{"compound": "(2-1-14)-oriented trigonal GaInMnF6 surface", "space_group": "#149", "system": "terminated by 2 F (out of MnInGaF4), with F, MnInGaF2 (out of MnInGaF4) and F beneath", "method": "r²SCAN+U", "E_surf [J m-2]": 0.24}
{"compound": "(111)-oriented cubic Rh3ZrB surface", "space_group": "#221", "system": "terminated by a half layer of B, with ZrRh3 beneath", "method": "r²SCAN", "E_surf [J m-2]": 2.19}
{"compound": "Zr5Ge3", "space_group": "P63/mcm", "system": "(10-11) surface, ending in half a plane of Zr over Ge", "method": "r²SCAN", "E_surf [J m-2]": 1.97}
{"compound": "(013)-oriented orthorhombic U2KSe6 surface", "space_group": "#71", "system": "Se-terminated, with Se and Se beneath", "method": "r²SCAN+rVV10", "E_surf [J m-2]": 0.36}
{"compound": "(110)-oriented tetragonal PtU2C2 surface", "space_group": "#139", "system": "PtU2C2-terminated, with PtU2C2 beneath", "method": "r²SCAN", "E_surf [J m-2]": 1.36}
{"compound": "trigonal BiF3 (bismuth fluoride)", "space_group": "#165", "system": "(10-11) slab, F-terminated, with a half layer of F, a half layer of F and Bi beneath", "method": "r²SCAN", "E_surf [J m-2]": 0.44}
{"compound": "(110)-oriented orthorhombic Y3Si2O8Cl surface", "space_group": "#62", "system": "terminated by 2 O (out of O3Cl), with OCl (out of O3Cl) and O beneath", "method": "r²SCAN", "E_surf [J m-2]": 1.12}
{"compound": "La5CuTi2O7S5", "space_group": "Pnma", "system": "(001) surface, ending in S over half a plane of La, LaS and O", "method": "r²SCAN", "E_surf [J m-2]": 0.69}
{"compound": "(110)-oriented orthorhombic MnFeO4B surface", "space_group": "#62", "system": "terminated by a half layer of O, with B beneath", "method": "r²SCAN+U", "E_surf [J m-2]": 0.85}
{"compound": "Ag2SbBS4", "space_group": "Pmn21", "system": "(110) surface, ending in BS over S", "method": "r²SCAN", "E_surf [J m-2]": 0.23}
{"compound": "(110)-oriented cubic Zn6Mo surface", "space_group": "#225", "system": "terminated by a half layer of Zn, with MoZn2 beneath", "method": "r²SCAN", "E_surf [J m-2]": 1.56}
{"compound": "hexagonal BaAl(BO3)F2 (BABF)", "space_group": "#190", "system": "(10-10) slab, terminated by a half layer of Ba, with O beneath", "method": "r²SCAN", "E_surf [J m-2]": 0.86}
{"compound": "(0001)-oriented rhombohedral CaFe2Sb2P6O24 surface", "space_group": "#148", "system": "Fe-terminated, with 3 O beneath", "method": "r²SCAN+U", "E_surf [J m-2]": 0.85}
{"compound": "(110)-oriented wurtz-stannite HgCu2SiSe4 surface", "system": "HgSe-terminated, with CuSe beneath", "method": "r²SCAN", "E_surf [J m-2]": 0.21}
{"compound": "(11-1)-oriented ZnCaSi2O6 clinopyroxene surface", "system": "CaO-terminated, with SiO beneath", "method": "r²SCAN", "E_surf [J m-2]": 1.12}
{"compound": "(001)-oriented monoclinic Pd2Ca3P4 surface", "space_group": "#12", "system": "P-terminated, with Ca beneath", "method": "r²SCAN", "E_surf [J m-2]": 0.92}
{"compound": "(010)-oriented triclinic AgOF surface", "space_group": "#2", "system": "F-terminated, with Ag beneath", "method": "r²SCAN", "E_surf [J m-2]": 0.42}
{"compound": "(100)-oriented orthorhombic In4PdCa surface", "space_group": "#63", "system": "In4PdCa-terminated, with In4PdCa beneath", "method": "r²SCAN", "E_surf [J m-2]": 0.83}
{"compound": "RbSn2Br5", "space_group": "I4/mcm", "system": "(001) surface, ending in half a plane of Sn2Br over 2 Br", "method": "r²SCAN+rVV10", "E_surf [J m-2]": 0.29}
{"compound": "(001)-oriented orthorhombic Sc4O surface", "space_group": "#64", "system": "terminated by a half layer of O, with Sc beneath", "method": "r²SCAN", "E_surf [J m-2]": 1.36}
{"compound": "(001)-oriented monoclinic MoTbO4F surface", "space_group": "#14", "system": "O-terminated, with F (out of OF), O (out of OF) and Mo beneath", "method": "r²SCAN", "E_surf [J m-2]": 0.66}
{"compound": "(0001)-oriented rhombohedral Zr3Hf2P2Te4 surface", "space_group": "#166", "system": "Te-terminated, with Hf beneath", "method": "r²SCAN+rVV10", "E_surf [J m-2]": 0.18}
{"compound": "monoclinic La2NiMnO6 (lanthanum nickel manganite)", "space_group": "#14", "system": "(10-1) slab, O-terminated, with O and O beneath", "method": "r²SCAN+U", "E_surf [J m-2]": 1.48}
{"compound": "(100)-oriented orthorhombic Pd2YGe surface", "space_group": "#62", "system": "Y-terminated, with Ge beneath", "method": "r²SCAN", "E_surf [J m-2]": 1.44}